Calculated properties

Formula & Space group & Case & Method & Remark & Result \\
\hline
ordered Ge$_{0.6}$Si$_{0.4}$ & No. 44 & substitutional Al impurity at the Si site (site 2 of 4), 1 in 20 & DFT-r2SCAN & - & a 3.945 Å; lattice parameter b 3.949 Å; c-axis length 27.89 Å; average distance from the dopant site to its 4 nearest neighbors 2.448 Å; relative change in volume per atom 0.480 % \\
(100)-oriented MnFe$_{3}$Ni surface & No. 107 & 9.7 Å film & DFT-PBEsol & - & calculated band-gap energy 0.0 eV \\
Ti4TaC4 & I4/m & - & OFR2 & - & density of states within about 0.4 eV of the Fermi energy 0.367 states/eV per atom \\
PdPtIn$_{2}$ & No. 123 & - & DFT-r2SCAN & - & K$_{0}$ 147 GPa \\
(010)-oriented Mn$_{6}$Co$_{5}$Ge surface & No. 65 & 6.0 Å film & DFT-PBEsol & - & specific surface energy 2.8 J/m² \\
Na$_{2}$In$_{2}$GeSe$_{6}$ & No. 9 & substitutional Sb impurity at the Ge site, 1 in 4 & TM & doubtful: it includes the strain energy of another functional's geometry & substitution energy E$_{sub}$ 1.4 eV \\
(001)-oriented Hf$_{2}$NiC surface & No. 63 & 6.7 Å film & DFT-r2SCAN & - & density of states within about 0.2 eV of the Fermi energy 0.495 states/eV per atom \\
AgCu$_{2}$Al$_{2}$In$_{2}$ & No. 38 & - & HSE12s & - & density of states within about 0.4 eV of the Fermi energy 0.311 states/eV per atom \\